According to r2SCAN+U shifted to the HSE06 gap, Fe$_{7}$Zn$_{2}$O$_{12}$ (I4$_{1}$/amd) has a calculated offset of the absorption onset above the band gap of 2.12 eV, an absorption threshold for vertical transitions at α = 10 μm⁻¹ of 3.30 eV, a direct contribution to the absorption coefficient at 589 nm of 0.00 per μm and an ideal solar cell efficiency η (thickness L = 0.5 μm, direct absorption) of 1.4 %.
At the r2SCAN meta-GGA level, Ru$_{2}$CaSiAs (I4mm) shows a wavelength at the reflectance minimum of 430 nm and a reflectivity at the dip wavelength of 34 %.
At the r2SCAN meta-GGA level, SnNbHfC (P6$_{3}$mc) shows a real part of the dielectric function at 633 nm of 3.1 and an ε″(633 nm) of 17.
According to r2SCAN meta-GGA, BaRhIn3Sn (Pmma) has a G of 24.4 GPa, a tensile modulus of 62.6 GPa, a Poisson's ratio of 0.28, a ρ of 7.47 g/cm3, a hydrostatic bulk modulus of 45.7 GPa and an A$_{U}$ of 0.96.
At the r2SCAN+rVV10 level, Ca2NiSi (R3m) shows a Bader partial charge averaged over Ca sites of 1.01 e, a Bader partial charge averaged over Ni sites of -1.11 e and a Bader partial charge averaged over Si sites of -0.92 e.
According to r2SCAN meta-GGA, InMg$_{5}$ (Cmmm) has an elastic stiffness C11 of 70.3 GPa, an elastic stiffness C12 of 34.5 GPa, an elastic stiffness C13 of 24.7 GPa, an elastic stiffness C22 of 63.2 GPa, an elastic stiffness C23 of 29.6 GPa and an elastic stiffness C33 of 73.4 GPa.
At the r2SCAN+U+rVV10 shifted to the HSE06 gap level, WNaF$_{6}$ (P$\bar{1}$) shows a calculated offset of the absorption onset above the band gap of 1.54 eV, an absorption threshold for vertical transitions at α = 10 μm⁻¹ of 6.11 eV, a direct contribution to the absorption coefficient at 589 nm of 0.00 per μm and an ideal solar cell efficiency η (thickness L = 0.5 μm, direct absorption) of 1.7 %.
According to r2SCAN meta-GGA, Rb$_{5}$FrF$_{6}$ (C2/m) has a V$_{zz}$ at the Fr nucleus of 2.17 ×10²¹ V/m² and a η$_{Q}$(Fr) of 0.05.
According to r2SCAN + SOC, ThBaAs$_{2}$ (R$\bar{3}$m) has a valence-band Δ$_{SO}$ of 0.27 eV, a spin-orbit-induced spin splitting in the valence band of 0.00 meV, a valence-band linear Rashba/Dresselhaus spin-splitting coefficient of 0.00 eV Å, a CB spin splitting of 0.00 meV and a conduction-band spin-splitting coefficient α of 0.00 eV Å.
At the r2SCAN meta-GGA level, Sr6AlIr2O12 (C2/m) shows a Bader partial charge averaged over Sr sites of 1.59 e, a Bader partial charge averaged over Al sites of 2.59 e, a Bader partial charge averaged over Ir sites of 1.88 e and a Bader partial charge averaged over O sites of -1.33 e.
According to r2SCAN+rVV10, PuScI$_{4}$ (P2/m) has a scandium 3d occupation number per atom of 1.9, a band center ε_3d − E$_{F}$ of occupied Sc states of -2.53 eV, a plutonium 6d occupation number per atom of 2.0, a plutonium 5f occupation number per atom of 5.7, a band center ε_5f − E$_{F}$ of occupied Pu states of -0.84 eV and an iodine 5p occupation number per atom of 5.2.
At the r2SCAN+U level, Cr$_{2}$Fe$_{3}$P$_{6}$TeO$_{24}$ (R3) shows an iron 3d occupation number per atom of 5.8, a Fe 3d-band center vs. VBM (occupied states) of -6.17 eV, a chromium 3d occupation number per atom of 4.0, a Cr 3d-band center vs. VBM (occupied states) of -4.34 eV, a phosphorus 3p occupation number per atom of 1.0 and a P 3p-band center vs. VBM (occupied states) of -7.13 eV.